Calculated properties

[HSE06-D3(BJ)//r2SCAN+rVV10] a-HfO2 with a surface OH coverage of 6.7 per nm², reaction C4H11O3Si* + H* → C4H10 + H2O3Si* at a full inhibitor layer of butyltrihydroxysilane (bound by Si(nBu)(OH)3 + OH* → SiC4H11O3* + H2O; 4.2 per nm²), 1.19 nm² of surface per supercell (remark: r2SCAN+rVV10 missed its lab check on layers' densities and losses; one patch of a glass that a learned potential made; other bonds change too): E_rxn, adsorbed final state = 0.41 eV, reaction energy with products at infinite separation = 0.61 eV, energy cost of desorbing the volatile by-product = 0.20 eV
[transition-state theory on rev-vdW-DF2//r2SCAN+rVV10] bare platinum(111), reaction C6H9* + H2O → hexyne + OH* at a full inhibitor layer of 3-hexyne (bound by hexyne → C6H9* + ½ H2; 3.0 per nm²), 10 Pa gas pressure, 1.67 nm² cell (remark: r2SCAN+rVV10 missed its lab check on layers' densities and losses): Arrhenius activation energy of the reaction from the adsorbed state at 250 °C = 1.61 eV, log10(k/s⁻¹) from the adsorbed state at 250 °C = -5.5, log10 of the reverse rate constant in s⁻¹ at 250 °C = 3.8, Arrhenius desorption energy E_des of the gaseous product, T = 250 °C = 1.66 eV, log10 k_des (k_des in s⁻¹) for the gaseous product at 250 °C = 4.8, log10 of the reaction probability per surface collision at 250 °C = -18.1